First-principles data

Within r²SCAN+rVV10, a neutral Te vacancy in hexagonal Bi2Ge2Te5 (P-3m1) is found to have a change of the net moment by a vacancy of 0.00 μB.
V_N^{×} in aluminum hafnium nitride AlHf3N2 (P63/mmc, hexagonal) was studied in r²SCAN, where its change of the net moment by a vacancy equals 0.00 μB.
Within r²SCAN, V_Ni^{×} in nickel silicide Ni2Si3 (P63/mmc, hexagonal) is found to have a change of the net moment by a vacancy of 0.00 μB.
Within r²SCAN, V_Pt^{×} in ScMnPt2 intermetallic (P4/mmm, tetragonal) is found to have a change of the net moment by a vacancy of 0.00 μB.
Within r²SCAN, a neutral O vacancy in CoMnO3 (R-3) is found to have a change of the net moment by a vacancy of 2 μB.
V_Al^{×} in Zr6Rh7Al16 intermetallic (Fm-3m, cubic) was studied in r²SCAN, where its change of the net moment by a vacancy equals -3.28 μB.
A neutral Mn vacancy in MnRhAl2 (I4/mmm) was studied in r²SCAN, where its change of the net moment by a vacancy equals 3.61 μB.
A neutral O vacancy in Ba2CuScO4 (P4/mmm) was studied in HSE06, where its change of the net moment by a vacancy equals 0.00 μB.
Within r²SCAN, V_O^{×} in potassium lanthanum titanium oxide KLaTiO4 (P4/nmm, tetragonal) is found to have a change of the net moment by a vacancy of 1.55 μB.
V_O^{×} in cesium ruthenate (Pnma, orthorhombic) was studied in r²SCAN, where its change of the net moment by a vacancy equals 0.00 μB.
V_O^{×} in aluminum ruthenium oxide Al2RuO6 (P42/mnm, tetragonal) was studied in r²SCAN, where its change of the net moment by a vacancy equals 1.99 μB.
Within r²SCAN, a neutral O vacancy in Zr3GeO8 (I-42m) is found to have a change of the net moment by a vacancy of 0.00 μB.
V_O^{×} in monoclinic hafnium oxide (P21/c, monoclinic) was studied in r²SCAN, where its change of the net moment by a vacancy equals 0.00 μB.
Within r²SCAN+rVV10, V_Se^{×} in barium magnesium cadmium selenide BaMgCdSe3 (Cmcm, orthorhombic) is found to have a change of the net moment by a vacancy of 0.00 μB.
Within r²SCAN+rVV10, V_Ga^{×} in ordered TlIn0.5Ga0.5Te2 (I-42m, tetragonal) (remark: unsure) is found to have a change of the net moment by a vacancy of 0.00 μB.
Within r²SCAN, V_Al^{×} in aluminum titanium nitride AlTiN2 (P4/mmm, tetragonal) is found to have a change of the net moment by a vacancy of 0.00 μB.